formula	space group	case	measured	method	remark	result
alpha-quartz SiO$_{2}$	-	(F$_{\mathrm{O}}$–Sn$_{\mathrm{Si}}$) defect complex	-	PBE0	the host may rearrange around F_O(0)	E$_{bind}$ (energy cost of separating the pair) for F$_{\mathrm{O}}^{0}$ + Sn$_{\mathrm{Si}}^{0}$ -> (F$_{\mathrm{O}}$–Sn$_{\mathrm{Si}}$)$^{0}$ 2.27 eV
HfO$_{2}$	Pca2$_{1}$, orthorhombic	(Si$_{\mathrm{Hf}}$–Ta$_{\mathrm{Hf}}$) defect complex	-	HSE06	some electrons of Si_Hf–Ta_Hf(-6) may be the host's own; Si_Hf–Ta_Hf(-6) may not be converged; the host may rearrange around Si_Hf–Ta_Hf(-6)	metastable (5−/6−) charge transition level above the VBM 5.70 eV; metastable (5−/6−) charge transition level below the CBM 0.39 eV
UHTeBr	R3m, rhombohedral	-	-	r²SCAN+rVV10	-	total magnetic moment per atom 0.50 Bohr magnetons per atom
ordered zinc-blende SiGe	-	interstitial Cu diffusion, singly positive	-	RPA+ on HSE06's orbitals	The lowest form's or the saddle's largest moves, in the smaller cell and then in HSE06, add up to over 0.8 Å, so HSE06's value is less sure	3D migration barrier 0.12 eV
PtSe	P4$_{2}$/mmc, tetragonal	neutral V$_{\mathrm{Se}}$ defect, Se-rich	-	r2SCAN	ends as Pt on Se's site beside a vacancy of Pt	formation energy E$_{f}$ 3.75 eV
Ta1.5Cr0.5AlC	P63/mmc	random alloy	-	r2SCAN	-	⟨d$_{NN}$(Ta–C)⟩ 2.16 Å; ⟨d$_{NN}$(Cr–C)⟩ 2.09 Å
cubic InP	F-43m, cubic	(C$_{\mathrm{P}}$–Zn$_{\mathrm{In}}$) defect complex	-	HSE06	C_P–Zn_In(+2) can rearrange into a lower defect; the host may rearrange around C_P–Zn_In(+2)	(2+/1−) charge transition level above the VBM 0.13 eV; (2+/1−) charge transition level below the CBM 1.22 eV
CaSc$_{2}$TiO$_{6}$	R3, rhombohedral	Li$_{\mathrm{Ca}}$ defect	-	r²SCAN with HSE06 band edges	-	emission linewidth at 300 K for electron capture by the 0 charge state 0.72 eV
15R-ZnS	R3m, rhombohedral	(01-12) surface, outermost layer a half-occupied layer of S, subsurface Zn, S and Zn and, on the other side, outermost layer a half-occupied layer of S, subsurface Zn, S, Zn and S	-	r2SCAN	-	average surface formation energy 0.72 J/m2; occupied surface-state energy referenced to the valence band top 0.70 eV; onset of empty surface states below the bulk CB edge 0.18 eV; average tensile surface stress (τ$_{11}$ + τ$_{22}$)/2 0.0 N/m
C40 TaSi$_{2}$	-	(10-10) surface, outermost layer a half-occupied layer of Ta, subsurface 2 Si	-	r2SCAN	-	Ta surface-atom displacement along the outward normal, referenced to the slab center -0.30 Å
Cu$_{2}$Zn$_{0.25}$Mn$_{0.75}$SiSe$_{4}$	Pmn2$_{1}$, orthorhombic	random solid solution	-	r2SCAN	-	volume 21.5 Å³/atom
BaMnF4	Cmc21	-	-	r²SCAN+U	-	heat of formation -3.58 eV/atom
ZnP2S6	C2/c	Li on Zn's site	-	r²SCAN with HSE06 band edges	further charges may be stable	0–0 transition energy for electron capture starting from charge state 0 2.38 eV; E$_{rel}$ (e⁻ capture at q = 0) 0.68 eV; average phonon energy ⟨ħω⟩ for electron trapping at a defect of charge 0 37 meV; lower limit of the Huang-Rhys parameter for electron capture at q = 0 18.5; classical energy barrier to non-radiative electron capture by the defect in charge state 0 1.07 eV; luminescence peak if a centre of charge 0 captures an electron radiatively 1.70 eV
β′-Mg$_{9}$Si$_{5}$	-	(0001) surface, outermost layer Mg$_{3}$Si, subsurface Si	-	r2SCAN	-	surface energy σ 1.03 J/m2
hexagonal BN	-	(N$_{\mathrm{B}}$–V$_{\mathrm{B}}$) defect complex	-	HSE06	v_B can rearrange into a lower defect	E$_{bind}$ (energy cost of separating the pair) for N$_{\mathrm{B}}^{1+}$ + V$_{\mathrm{B}}^{0}$ -> (N$_{\mathrm{B}}$–V$_{\mathrm{B}}$)$^{1+}$ 2.94 eV; E$_{bind}$ (energy cost of separating the pair) for N$_{\mathrm{B}}^{1+}$ + V$_{\mathrm{B}}^{1-}$ -> (N$_{\mathrm{B}}$–V$_{\mathrm{B}}$)$^{0}$ 2.68 eV; E$_{bind}$ (energy cost of separating the pair) for N$_{\mathrm{B}}^{0}$ + V$_{\mathrm{B}}^{1-}$ -> (N$_{\mathrm{B}}$–V$_{\mathrm{B}}$)$^{1-}$ 1.33 eV; E$_{bind}$ (energy cost of separating the pair) for N$_{\mathrm{B}}^{0}$ + V$_{\mathrm{B}}^{2-}$ -> (N$_{\mathrm{B}}$–V$_{\mathrm{B}}$)$^{2-}$ 1.29 eV
Cu2AlBSe4	I-4	(102) surface, ending in Se over Cu2AlBSe2	-	r2SCAN	-	average surface formation energy 0.44 J/m2; occupied surface-state energy referenced to the valence band top 0.20 eV; onset of empty surface states below the bulk CB edge 0.84 eV; average tensile surface stress (τ$_{11}$ + τ$_{22}$)/2 0.4 N/m
ST12 Ge	-	(100) surface, outermost layer Ge, subsurface Ge, Ge and Ge, from the bulk band edges	Ge (cubic, Fd-3m): electron affinity 4 eV	HSE06	-	conduction band minimum below the vacuum level 4.01 eV
Ba$_{2}$MgC$_{6}$O$_{6}$N$_{6}$	R-3, rhombohedral	Li$_{\mathrm{Mg}}$ defect, in equilibrium with the phases into which the crystal would decompose	-	r²SCAN with HSE06 band edges	further charges may be stable	defect formation energy of the 0 charge state for E$_{F}$ at the valence band edge 2.76 eV; defect formation energy of the -1 charge state for E$_{F}$ at the valence band edge 3.67 eV
BaIn	Cmcm	(110) surface, ending in Ba over In, Ba and In	-	r2SCAN	-	WF 2.39 eV
Zr$_{5}$CoSb$_{3}$	P6$_{3}$/mcm, hexagonal	(0001) surface, outermost layer Zr$_{2}$Co, subsurface Zr$_{3}$Sb$_{3}$	-	r2SCAN	-	WF 3.31 eV
Sr$_{2}$GeO$_{4}$	Pna2$_{1}$, orthorhombic	-	-	r2SCAN	-	distance to the convex hull 0.0 meV/atom; E$_{coh}$ per atom 5.44 eV/atom; ρ$_{calc}$ 4.96 g/cm3
beta-GeSe$_{2}$	-	N$_{\mathrm{Se}}$ defect, site 4e at 0.43 0.17 0.4	-	r²SCAN+rVV10 with HSE06 band edges	-	0–0 transition energy for electron capture starting from charge state 0 1.62 eV; E$_{rel}$ (e⁻ capture at q = 0) 0.41 eV; average phonon energy ⟨ħω⟩ for electron trapping at a defect of charge 0 37 meV; lower limit of the Huang-Rhys parameter for electron capture at q = 0 11.1; classical energy barrier to non-radiative electron capture by the defect in charge state 0 0.92 eV; luminescence peak if a centre of charge 0 captures an electron radiatively 1.22 eV
Sr3Al2P4	C2/c	C on P's site, site 8f at 0.16 0.08 0.58	-	r²SCAN with HSE06 band edges	-	emission linewidth at 300 K for electron capture by the 0 charge state 0.39 eV
ZrNi$_{4}$In	F-43m, cubic	(111) surface, outermost layer a half-occupied layer of In, subsurface Ni	-	r2SCAN	-	WF 4.31 eV